First-principles data

* ordered Ge0.25Si0.75 (P-4m2), Cr_i, ordered alloy: DD-RSH-CAM (remark: a lower state may be missing; this method missed its lab check) highest stable defect charge state 1 e, lower end of the stable charge-state range 0.00 e
* gas-phase reaction Nb(iPr)F4 → NbF4 + iPr: a collision-limit estimate on CCSD(T)//PBE0-D3(BJ) (remark: not checked against measurements) upper-limit estimate of log10(k_∞ / s⁻¹) at T = 200 °C -4.5, upper-limit estimate of log10(k_∞ / s⁻¹) at T = 300 °C -0.3, upper-limit estimate of log10(k_∞ / s⁻¹) at T = 400 °C 2.6
* NiSi (Pnma), randomly placed Ge atoms on Si sites, 12.0 per 100 lattice sites, or 24% of the Si sites, atoms at rest, averaged over directions: LDA + Kubo-Greenwood on PBEsol geometries (remark: not checked against measurements; the extrapolation to zero broadening is over 20% unsure; may be somewhat high, as the method gives the perfect crystal a resistivity too) ρ_0 5.2 μΩ cm, ρ_res/c (c = defect concentration) 0.43 μΩ cm per % of sites
* the aqueous conversion of [HfF5(H2O)2]⁻ (pentagonal bipyramidal, singlet) to [HfF5(H2O)]⁻ (octahedral, singlet), balanced by liquid water: LC-ωPBE-D3(BJ)/SMD//B3LYP-D4 with no outer waters (remark: not checked against measurements) standard Gibbs energy difference (products − reactants) at 25 °C -26.2 kJ/mol
* CH2NH2(ads) → CH2NH(ads) + H(ads) on the Mo(111) surface: rev-vdW-DF2 breaking N-H bond distance at the TS 1.49 Å, rigid-slab imaginary frequency at the first-order saddle point, given as a positive number 1276 cm-1, net charge on the adsorbate at the saddle point (Bader partitioning) -0.84 e, ZPVE correction to the forward barrier height -0.24 eV
* SiHN(C(CH3)(NCH(CH3)2))(CH(CH3)2)/CoSi(100) (Co/Si-terminated): rev-vdW-DF2 total net Bader charge summed over the adsorbate atoms -0.09 e, adsorption-induced work function shift Δφ for a surface area of 1.56 nm² per adsorbate -1.06 eV, maximum harmonic vibrational wavenumber of the adsorbate 3136 cm-1
* unsupported 8-cation-layer Hf0.5Zr0.5O2 (100) slab cleaved from the tetragonal P42/nmc phase, indices in the a, b, c = 3.6, 3.6, 5.2 Å setting, Hf/Zr alternating plane by plane, after adsorption of 1 H2O per side per 37 Å² cell: one-shot HSE06 on r2SCAN+rVV10 orbitals and geometries (remark: not checked against measurements; it may have no barrier to the lower form; sensitive to the arrangement of H; only metastable; the k-mesh can miss a band edge) electron affinity E_ea of the termination with the higher vacuum energy, using the bulk conduction band edge 2.57 eV, electron affinity χ of the lower-E_vac face, referenced to the bulk conduction band minimum 1.53 eV
* alpha-quartz O2Si (P3_221), V_O-V_Si complex, M_tot = 1 μ_B at q = -1, M_tot = 0 μ_B at q = -2: DD-r2SCAN (remark: it has rearranged away from the named sites; the carrier changes its orbital on the way; such barriers missed their lab check, and real ones can be far lower) classical barrier for electron capture at charge state -1 (configuration-coordinate diagram) 1.77 eV, Marcus barrier height for electron trapping at the defect with charge -1 1.68 eV
* Cl_i in a-In-Ga-Zn-O (In:Ga:Zn = 3:1:1), at a site where it rests at charge -1 as a chloride ion, with Cl bonded to In at 2.56 Å, Zn at 2.85 Å, In at 2.93 Å, Fermi level at the conduction band minimum, against ½Cl2: HSE06 (relaxed in HSE06) (remark: a learned potential made the glass; not checked against measurements; one site in one model; includes a lasting rearrangement of the glass) energy required to form the defect in charge state -1 -0.39 eV
* β-N4Si3, B_Si-C_Si complex, charge 0, spin 1/2, about C1 symmetry, nucleus: N with 3 Si at 1.75 to 1.76 Å, 2.78 Å from the atom with the most spin: r2SCAN on HSE06 geometries (remark: in a test radical the isotropic part was over 25% off the all-electron value) isotropic hyperfine parameter A_iso of ¹⁴N 7.94 MHz, ¹⁴N anisotropic hyperfine constant b (A∥ = a + 2b) 4.47 MHz
* elementary step CH3CH* → CH3C* + H* on the Si-terminated (011) surface of MnP-type RhSi (axes b < a < c): harmonic transition-state theory on RPBE//rev-vdW-DF2 log10(k_1/s⁻¹), forward step, T = 200 °C -0.2, log10(k_1/s⁻¹), forward step, T = 300 °C 2.2, log10(k_1/s⁻¹), forward step, T = 400 °C 3.8, log10 of the reverse rate coefficient in s⁻¹ per surface site at 300 °C, for unit coverages of the reacting species 9.0
* h-BN (monolayer, freestanding) with C_B and an adjacent H adatom: r2SCAN+rVV10+SOC (remark: the same atoms are lower as another defect; one charge is never the lowest in HSE06 (negative U); such values missed their lab check) charge-state transition level (+/2+) referenced to the VBM -0.98 eV, absolute (+2/+1) transition level (vacuum level = 0) -7.02 eV
* free-standing (101)-oriented anatase TiO2 film (I41/amd, 4 cation layers thick), 2×1 supercell, 4 H2O adsorbed on each surface per 39 Å² cell: r2SCAN+rVV10 (remark: not checked against measurements) CN_eff (cation layer 1 from the surface, two-face average) 5.7, CN_eff (cation layer 2 from the surface, two-face average) 6.0
* gaseous B(OH)3, name: trihydroxyborane: ωB97M-V//ωB97X-D3(BJ) (remark: not checked against measurements) vertical ionization potential 12.21 eV, adiabatic ionization potential 11.57 eV
* a-HfO2, surface OH number density = 6.7 per nm², etch step HCl(g) → Cl (on 1 Hf) + H (on 1 O) (HCl splitting its H-Cl bond, starting over Hf and O), surface unit cell of 1.19 nm²: ωB97M-V//r2SCAN+rVV10 (remark: not checked against measurements; one patch of a glass that a learned potential made) adsorption energy before reaction (negative if bound) -0.38 eV, E(product) − E(separated reactants) -1.14 eV
* Ru(s) formation from RuO4(g) and 4 HCOOH(g) with 4 CO2(g) and 4 H2O(g) as by-products: ωB97M(2) with measured sublimation enthalpies (remark: the same calculation in ωB97M-V missed its lab check) enthalpy of reaction at 298 K -7.90 eV
* amorphous SiO_x (x = 1.5) in a supercell of composition Si44O66, one H2 molecule, bottleneck of one cell, ring = 7 Si + 7 O, d(bottleneck center–nearest atom) = 2.29 Å in the unperturbed host, guest–host d_min = 2.36 Å for H···O: transition-state theory on r2SCAN+rVV10 (remark: not checked against measurements; the glass is a bond-switching model; uncertain by an order of magnitude or more; a real film may be far more permeable) log₁₀ gas permeability in mol·m/(m²·s·Pa), that cell, dilute limit, 25 °C -19.3, log₁₀ gas permeability in mol·m/(m²·s·Pa), that cell, dilute limit, 200 °C -16.9, log₁₀ gas permeability in mol·m/(m²·s·Pa), that cell, dilute limit, 400 °C -15.6, log₁₀ gas permeability in mol·m/(m²·s·Pa), that cell, dilute limit, 900 °C -14.2
* gaseous Nb(OMe)3, name: trimethoxoniobium: r2SCAN-D4//ωB97X-D3(BJ) E(triplet) − E(singlet) 0.07 eV
* 2H-MoTe2 (P63/mmc), Sb on Mo's site: r2SCAN+rVV10 with HSE06 band edges (remark: a charge may not be stable; this method missed its lab check) charge-state transition level (0/+) referenced to the VBM 0.33 eV, charge-state transition level (0/+) under the CBM 0.86 eV, charge-state transition level (−/0) referenced to the VBM 0.55 eV, charge-state transition level (−/0) under the CBM 0.64 eV, charge-state transition level (2−/−) referenced to the VBM 1.08 eV, charge-state transition level (2−/−) under the CBM 0.11 eV
* polar dissociation of an isolated YCl3(PH3) molecule to YCl3⁻ and PH3⁺ by electron impact: r2SCAN-D4//ωB97X-D3(BJ) (remark: not checked against measurements) thermodynamic threshold (T = 0 K) 8.93 eV
* bare TiSi2 (001) substrate (C54 phase), Cl atom (bonded to Si, and to Ti of the surface; Cl-Si 2.17 Å, Cl-surface Ti 2.64 Å) of intact adsorbed Si2Cl6, surface coverage 0.64 nm⁻²: PBEsol ΔSCF on r2SCAN+rVV10 geometries (remark: not checked against measurements; the thin slab distorts; the surface is metastable, as it has a lower form; partly dissociated, with a bond stretched by over 18%; at best metastable, as a reacted form is lower; a bond of the surface opens) Cl 2p3/2 core-level shift (CLS) from Cl bound to Si in gas-phase Si2Cl6 after conversion to the vacuum scale by adding the adsorbate-free surface's work function -2.70 eV
* second transition state for cleavage of the Ge–Si bond in the SiGe cluster model Ge(SiH3)F2-SiH3 by OH⁻ in water, 3 further explicit waters, etchant at 1 mol/L, associative path; at this point: Ge-Si breaks and H transfer: ωB97M-V/SMD//B3LYP-D4 IAO charge on the central Ge atom 1.41 e, IAO atomic charge on the departing Si atom -0.06 e
* a-In–Ga–Zn–O with cation ratio In:Ga:Zn = 3:1:2, In atom (bonded to 6 O; 3.98 Å from the defect) at an O vacancy (charge 0; the missing O was bonded to 1 In, 1 Ga and 2 Zn; nearest metals Ga at 1.7 Å, Zn at 1.8 Å, Zn at 1.9 Å, In at 2.6 Å and Ga at 3.3 Å): HSE06 on r2SCAN geometries (remark: such values missed their lab check, which had only other elements; a learned potential made the glass) indium-115 quadrupolar coupling C_Q 294 MHz
* clean, distorted cubic TaN(100) surface, Mo atom (bonded to 6 F, and to N of the surface) of intact adsorbed MoF6, surface coverage 0.65 nm⁻²: RPBE ΔSCF on r2SCAN+rVV10 geometries (remark: not checked against measurements; the thin slab distorts; the surface is metastable, as it has a lower form; the slab is probably too thin, so it may be 0.4 eV off; at best metastable, as a reacted form is lower; less sure for a transition metal in a compound) Mo 3d5/2 chemical shift from molybdenum bonded to 6 F in the free MoF6 molecule, vacuum-referenced by adding the adsorbate-free surface's work function -9.79 eV